Simulation summary

According to r²SCAN, IrAgCu2 (P4/mmm) has an out-of-plane (c-axis) ρλ product of 7.779 10⁻¹⁶ Ω m².
According to PBEsol, Pt$_2$Ga$_3$ (P$\bar{3}$m1) ((0001) plane strained biaxially by +1.5%) has an out-of-plane (c-axis) ρλ product of 20.58 10⁻¹⁶ Ω m², a strain-induced change in total energy of 3.670 meV atom⁻¹ and a half-trace of the in-plane stress tensor (compression negative) of 2.631 GPa.
At the PBEsol level, HfMoC (R3m) shows an out-of-plane (c-axis) ρλ product of 12.07 10⁻¹⁶ Ω m².
According to r²SCAN, epsilon-TiH$_2$ (I4/mmm) has an out-of-plane (c-axis) ρλ product of 14.91 10⁻¹⁶ Ω m².
At the r²SCAN level, β-MoB$_2$ (R$\bar{3}$m) shows an out-of-plane (c-axis) ρλ product of 6.746 10⁻¹⁶ Ω m².
According to PBEsol, AlRh (P3m1) has an out-of-plane (c-axis) ρλ product of 20.59 10⁻¹⁶ Ω m².
According to r²SCAN, hcp Mg ((0001) plane strained biaxially by +0.5%) has an out-of-plane (c-axis) ρλ product of 9.870 10⁻¹⁶ Ω m², a strain-induced change in total energy of 0.515 meV atom⁻¹ and a half-trace of the in-plane stress tensor (compression negative) of 0.489 GPa.
At the PBEsol level, NaAlSi (P4/nmm) ((001)-plane biaxial strain: +2%, cell clamped out of plane) (remark: doubtful) shows an out-of-plane (c-axis) ρλ product of 1029 10⁻¹⁶ Ω m².
At the PBEsol level, W$_2$N (I4$_1$/amd) shows an out-of-plane (c-axis) ρλ product of 9.488 10⁻¹⁶ Ω m².
According to PBEsol, TiTaSi$_2$ (P4/mmm) has an out-of-plane (c-axis) ρλ product of 8.419 10⁻¹⁶ Ω m².
According to r²SCAN, LaRu$_2$P$_2$ (I4/mmm) has an out-of-plane (c-axis) ρλ product of 9.103 10⁻¹⁶ Ω m².
At the r²SCAN level, hcp Re (P6$_3$/mmc) (P = 5 GPa) shows an out-of-plane (c-axis) ρλ product of 4.526 10⁻¹⁶ Ω m².
According to r²SCAN, Zr$_2$Ni (I4/mcm) has an out-of-plane (c-axis) ρλ product of 17.57 10⁻¹⁶ Ω m².
According to r²SCAN, Li$_3$Ga$_2$ (R$\bar{3}$m) has an out-of-plane (c-axis) ρλ product of 18.22 10⁻¹⁶ Ω m².
At the r²SCAN level, YNi$_2$B$_2$C (I4/mmm) shows an out-of-plane (c-axis) ρλ product of 11.33 10⁻¹⁶ Ω m².
According to r²SCAN, L12 TiPd3 (Pm-3m) (+1.6% uniaxial strain along [001]) has an out-of-plane (c-axis) ρλ product of 31.29 10⁻¹⁶ Ω m², a strain-induced change in total energy of 2.013 meV atom⁻¹ and a uniaxial stress (+ tensile, − compressive) of 2.812 GPa.
At the PBEsol level, W$_2$Si$_3$ (I4/mmm) (constrained to the W$_2$Al$_3$ lattice) shows an out-of-plane (c-axis) ρλ product of 9.911 10⁻¹⁶ Ω m².
According to r²SCAN, CaPd$_2$P$_2$ (I4/mmm) has an out-of-plane (c-axis) ρλ product of 9.624 10⁻¹⁶ Ω m².
According to r²SCAN, TiAgGa$_2$ (P3m1) has an out-of-plane (c-axis) ρλ product of 20.94 10⁻¹⁶ Ω m².
At the r²SCAN level, Pd$_2$AuAgSn (P3m1) (constrained to the Pd$_2$AuInSn lattice) shows an out-of-plane (c-axis) ρλ product of 15.04 10⁻¹⁶ Ω m².
At the PBEsol level, AuCu3-type YIn3 (Pm-3m) (-4.5% biaxial strain in the (001) plane, other dimensions held) shows an out-of-plane (c-axis) ρλ product of 12.69 10⁻¹⁶ Ω m², a strain-induced change in total energy of 52.99 meV atom⁻¹ and a half-trace of the in-plane stress tensor (compression negative) of -8.591 GPa.
At the PBEsol level, Sc$_2$Al (P6$_3$/mmc) shows an out-of-plane (c-axis) ρλ product of 8.091 10⁻¹⁶ Ω m².
At the PBEsol level, NaAg$_2$ (Fd$\bar{3}$m) ((001)-plane biaxial strain: +1.5%, cell clamped out of plane) shows an out-of-plane (c-axis) ρλ product of 14.00 10⁻¹⁶ Ω m², a strain-induced change in total energy of 3.501 meV atom⁻¹ and a half-trace of the in-plane stress tensor (compression negative) of 1.773 GPa.
At the PBEsol level, TaW (P4/mmm) (3/3 SL) shows an out-of-plane (c-axis) ρλ product of 9.319 10⁻¹⁶ Ω m².